crystal, space group, case, functional, remark, result
trigonal Nb₂Si₃C₅, P3m1, -, DFT (LDA), -, density of states within about 0.2 eV of the Fermi level 0.391 states/eV per atom
trigonal RuNaF₆, P312, -, DFT (r2SCAN), -, magnetic moment 0.38 μB per atom
orthorhombic MoBiN₃, Cmcm, "under biaxial strain of -3% in the (001) plane, other dimensions fixed", PET-OMat-S (machine-learned potential), -, lowest optical phonon at the zone centre (negative if imaginary) 72.17 cm⁻¹
FePd2Cu, P4/mmm, "+1.5% uniaxial strain along [001], other dimensions held", EAM (force field), -, "energy relative to the unstrained cell 1.698 meV/atom; uniaxial stress, positive in tension 2.695 GPa"
tetragonal Ca₂OTe, P4/nmm, -, PET-OMat-S (machine-learned potential), -, lowest optical phonon at the zone centre (negative if imaginary) 58.20 cm⁻¹
ZrAuAl, P63/mmc, -, BEEF-vdW, -, volume 18.7 Å³ per atom
K2SrOsO6, Fm-3m, -, hybrid DFT (HSE06), doubtful, hole mass (harmonic mean over directions) 2.817 m_e
stannite ZnCu₂SiTe₄, -, uniaxial strain ∥ [110]: -0.75%, DFT-PBEsol, without LO-TO splitting, highest zone-center phonon 346 cm⁻¹
rhombohedral PbSrTe₂, R3̄m, -, DFT-PBEsol, -, volume 34.9 Å³ per atom
In3AlP2As2, P3m1, -3% uniaxial strain along [1-100], DFT-PBEsol, -, calculated band gap 0.22 eV
half-Heusler CoTiSb, F4̄3m, uniaxial strain ∥ [110]: -3%, DFT (r2SCAN), -, volume 16.5 Å³ per atom
tetragonal PbPO₂Br, I4mm, -, DFT (r2SCAN), -, electron effective mass 0.60 electron masses
Cs4OBrI, I4mm, -, r²SCAN+D3(BJ)-ATM, doubtful, mean electronic relative permittivity 2.782; long-wavelength refractive index (mean over directions) 1.668
tetragonal Al₂GaP₂As, I4̄m2, biaxially strained by +1.5% in the (001) plane, DFT-PBEsol, -, volume 21.4 Å³ per atom
MgZn5SSe5, Cm, -, DFT (LDA), -, hole mass (harmonic mean over directions) 0.426 m_e
tetragonal Cd₄MgSe₅, I4̄, -, HSEsol, -, calculated smallest direct gap 1.750 eV